Computed values

formula & space group & theory & result \\
\hline
orthorhombic Pb$_2$Cs$_3$Cl$_4$F$_3$ & Imm2, no. 44 & r²SCAN+rVV10 & EFG V$_{zz}$ (Pb) 4.56 ×10²¹ V/m²; asymmetry parameter η of the Pb EFG tensor 0.00 \\
ScWMoO6 & P-31c & r²SCAN+U & electron density-of-states effective mass 5.0 m0; effective density of states in the conduction band at room temperature 2.8e+20 cm⁻³; spacing of the two lowest conduction bands in the spin channel of the CBM 0.00 eV; hole effective mass m$_h$* 7.9 m0; m*$_{DOS}$,h 16 m0; N$_V$ (300 K) 1.6e+21 cm⁻³ \\
orthorhombic InPtAgO$_4$ & Imma, no. 74 & DFT (r2SCAN) & Pt–O nearest-neighbor distance 2.04 angstrom; In–O nearest-neighbor distance 2.17 angstrom; Ag–O nearest-neighbor distance 2.28 angstrom \\
trigonal Sn$_5$Te$_7$ & P-3m1, no. 164 & r²SCAN+rVV10 & plasma frequency ω$_p$ 2.96 eV; √⟨v_F²⟩ 4.83 ×10⁵ m/s; ρλ 29.3 ×10⁻¹⁶ Ω m²; minimum unscreened plasma frequency 2.23 eV; maximum plasma frequency 3.26 eV; resistivity scaling figure of merit ρλ for the best axis 24.6 ×10⁻¹⁶ Ω m² \\
trigonal MnZn$_2$Te$_3$ & P3m1, no. 156 & r²SCAN+rVV10 & electron density-of-states effective mass 0.95 m0; effective density of states in the conduction band at room temperature 2.3e+19 cm⁻³; spacing of the two lowest conduction bands in the spin channel of the CBM 0.02 eV; hole effective mass m$_h$* 0.64 m0; m*$_{DOS}$,h 1.4 m0; N$_V$ (300 K) 4e+19 cm⁻³ \\
tetragonal AuPd$_3$La$_2$Sb$_4$ & P-4m2, no. 115 & DFT (r2SCAN) & ρλ along the worst axis 33.6 ×10⁻¹⁶ Ω m² \\
Pt3Bi4Te2 & P31m & r²SCAN+rVV10 & CIE L* 80; CIE a* 0.00; b* (CIELAB color) -4; CIELAB chroma C* 4 \\
monoclinic CuSr$_2$Cl$_6$ & P2$_1$/c, no. 14 & r²SCAN+rVV10 shifted to the HSE06 gap & refractive index extrapolated to infinite wavelength 1.79; electronic dielectric constant 3.21; refractive index n (λ = 589 nm) 1.84; Δn(λ → ∞) 0.077; Δn(589 nm) 0.107; Abbe number 18 \\
MgCu8Ga3 & P3m1 & DFT (r2SCAN) & average Bader charge of Mg 1.62 e; average Bader charge of Cu -0.26 e; average Bader charge of Ga 0.15 e \\
monoclinic C$_{13}$H$_{16}$O$_4$ & P2$_1$, no. 4 & r²SCAN+rVV10 shifted to the HSE06 gap & E$_{onset}$ (direct absorption, α = 1/μm) 5.60 eV; computed offset of the absorption onset above the band gap 0.07 eV; E$_{onset}$ (direct absorption, α = 10/μm) 5.67 eV; α at 589 nm (direct transitions only) 0.00 per μm; ideal solar cell efficiency η (thickness L = 0.5 μm, direct absorption) 0.0 % \\
NbMoB2 & Amm2 & DFT (r2SCAN) & elastic stiffness constant C$_{11}$ 563 GPa; elastic stiffness constant C$_{12}$ 173 GPa; elastic stiffness constant C$_{13}$ 172 GPa; elastic stiffness constant C$_{22}$ 513 GPa; elastic stiffness constant C$_{23}$ 188 GPa; elastic stiffness constant C$_{33}$ 529 GPa \\
monoclinic TlKRbCl$_3$ & P2$_1$/m, no. 11 & r²SCAN+rVV10 & computed E$_g$^dir 3.53 eV; bandgap calculated with spin–orbit coupling (SOC) 3.24 eV \\